{"formula": "Ag3 Cu1 I4", "sg": "I-42m, #121", "xc": "r2SCAN+rVV10", "rms displacement along one axis at 0 K (Ag) [Å]": 0.062, "rms displacement along one axis at 0 K (Cu) [Å]": 0.062, "rms displacement along one axis at 0 K (I) [Å]": 0.050}